Within DFT (r2SCAN), Ru<sub>2</sub>Ni<sub>2</sub>GeSi (P4mm) is found to have a formation enthalpy of -0.29 eV atom⁻¹. Within DFT-PBEsol, Pt<sub>2</sub>CuAl<sub>5</sub> (Pm) is found to have a formation enthalpy of -0.52 eV atom⁻¹. Zr<sub>2</sub>RhAu (P4/mmm) was studied in PET-MAD-S 1.6 (machine-learned potential) (remark: doubtful: it relaxed to a cell whose proportions differ from the given one's by over 8%), where its formation enthalpy equals -0.62 eV atom⁻¹. Within vdW-DF2, GaAl<sub>3</sub>Sb<sub>2</sub>As<sub>2</sub> (Pmm2) is found to have a formation enthalpy of -0.41 eV atom⁻¹. Within DFT (r2SCAN), MgIn<sub>2</sub>Se<sub>3</sub>S (P1) is found to have a formation enthalpy of -0.95 eV atom⁻¹. strontium trisulfide (P-42<sub>1</sub>m) was studied in DFT-PBEsol, where its formation enthalpy equals -1.11 eV atom⁻¹. Within DFT (r2SCAN), Mg4CuTl (I422) is found to have a formation enthalpy of 0.02 eV atom⁻¹. Within DFT-PBEsol, CsRbAg<sub>2</sub>Te<sub>2</sub> (P-3m1) is found to have a formation enthalpy of -0.63 eV atom⁻¹. CaIn<sub>2</sub>Se<sub>4</sub> (I422) was studied in PET-OMat-S (machine-learned potential), where its formation enthalpy equals -0.88 eV atom⁻¹. WTi<sub>3</sub>N<sub>4</sub> (Pmm2) was studied in optB88-vdW (remark: doubtful: it includes the strain energy of another functional's geometry), where its formation enthalpy equals -1.45 eV atom⁻¹. Within DFT-PBEsol, Cu<sub>2</sub>Al<sub>3</sub> (P-3m1) is found to have a formation enthalpy of -0.17 eV atom⁻¹. Within DFT (r2SCAN), Zr<sub>4</sub>Fe<sub>2</sub>Pd<sub>2</sub>Bi<sub>3</sub>Sb (C2) is found to have a formation enthalpy of -0.49 eV atom⁻¹.